DLPNO-CCSD(T)/CBS//B3LYP-D4 plus ωB97M-V/SMD solvation predicts that the silicon nitride wet-etch step in which water, aided by H₃PO₄, cleaves the Si-N bond of the model cluster Si(NH₂)₃-NH₂ in aqueous solution (3 extra explicit H2O, [etchant] = 1 M, associative alternative to the lowest pathway found) (remark: this method missed its lab check; ωB97M-V's Si-N barriers are far below those from measured etch rates) has a ΔG‡ at 25 °C (maximum rise in G from the reactants or any prior minimum) of 45.2 kJ/mol. PBE0-D3(BJ)/SMD//B3LYP-D4 gives the aqueous cleavage of the Si-N bond of Si(NH2)3-N(CH3)SiH3 (a cluster model of SiCN) by H3PO4 (3 further explicit waters, etchant at 1 mol/L, associative path) (remark: this method missed its lab check; probably overstates the barrier, as another protonated group would leave first; ωB97M-V's Si-N barriers are far below those from measured etch rates) a Gibbs energy of activation at 25 °C taken as the largest increase from the reactants or any preceding minimum on or off the reaction path of 50.7 kJ/mol and a log10 of the Eyring rate constant per bond (s⁻¹) at 25 °C and 1 M etchant of 3.9. ωB97M-V/C-PCM//B3LYP-D4 predicts that Ga–O bond scission in Ga(OH)₂(H₂O)–OZn(OH)(H₂O)₂ (cluster model of In-, Ga-, Zn- or Sn-based oxides like IGZO or ITO) by H₃PO₄ in water (reactants plus 3 explicit H2O, etchant conc. 1 M, direct non-adduct route) (remark: this method missed its lab check; another path, with a much lower barrier, may be taken instead; the metal has fewer neighbors than in many solids, so may react far more easily than its film; the metal may hold too few waters; ωB97M-V's barriers on metals are below measured ones; forms with a further bridge, which can be much lower, were left out) has a ΔG‡ at 25 °C (maximum rise in G from the reactants or any prior minimum) of 46.9 kJ/mol and a log10 of the Eyring rate constant per bond (s⁻¹) at 25 °C and 1 M etchant of 4.6. ωB97M-V/SMD//B3LYP-D4 gives the HF₂⁻-mediated aqueous cleavage, with NH₄⁺, of the Si-Si bond of SiF₂-Si on a cage edge, in a ten-atom silicon cluster model capped with H mimicking a (100) face (associative route in 1 M pre-associated etchant with 3 extra explicit solvent waters) (remark: this method missed its lab check) a ΔG‡ at 25 °C (maximum rise in G from the reactants or any prior minimum) of 47.6 kJ/mol and a per-bond log10 TST rate (rate in s⁻¹) for 1 M preassociated etchant at T = 25 °C of 4.5. LC-ωPBE-D3(BJ)/SMD//B3LYP-D4 gives aqueous silicon–hydrogen bond oxidation in the Si(SiH₃)₃–H cluster model of Si with HO₂⁻ as the oxidant (+4 explicit H2O, 1 M etchant, 1-step oxidation, alternative to the lowest route found) (remark: this method missed its lab check) a ΔG‡ at 25 °C (maximum rise in G from the reactants or any prior minimum) of 124.5 kJ/mol. ωB97M-V/C-PCM//B3LYP-D4 predicts that H₂PO₄⁻-induced splitting of Si(CH₃)(OH)₂-NHSiH₃ (SiCN model cluster) at its Si–N bond under aqueous conditions (3 extra explicit H2O, [etchant] = 1 M, associative pathway) (remark: this method missed its lab check; ωB97M-V's Si-N barriers are far below those from measured etch rates) has a ΔG‡ at 25 °C (maximum rise in G from the reactants or any prior minimum) of 70.8 kJ/mol and a log10 of the Eyring rate constant per bond (s⁻¹) at 25 °C and 1 M etchant of 0.4. PBE0-D3(BJ)/SMD//B3LYP-D4 predicts that the aqueous oxidation of the Ge-Si bond of Ge(SiH3)(OH)F-SiH3 (a cluster model of SiGe) by HO2⁻ (3 further explicit waters, etchant at 1 mol/L, multistep oxidation) (remark: this method missed its lab check; ωB97M-V's barriers for Ge and SiGe are far above those from measured etch rates) has a Gibbs energy of activation at 25 °C taken as the largest increase from the reactants or any preceding minimum on or off the reaction path of 38.3 kJ/mol and a log10 of the Eyring rate constant per bond (s⁻¹) at 25 °C and 1 M etchant of 6.1. PBE0-D3(BJ)/SMD//B3LYP-D4 predicts that aq. H₂O₂ oxidation of Ga(OH)₂(H₂O)-PH₂ (Ga-P bond, GaP cluster model) (with 6 extra water molecules treated explicitly, 1 mol L⁻¹ etchant, oxidation via a multistep mechanism) (remark: this method missed its lab check; the metal has fewer neighbors than in many solids, so may react far more easily than its film; the metal may hold too few waters; ωB97M-V's barriers on metals are below measured ones) has a ΔG‡ at 25 °C (maximum rise in G from the reactants or any prior minimum) of 84.0 kJ/mol and a log10 of the Eyring rate constant per bond (s⁻¹) at 25 °C and 1 M etchant of -1.9.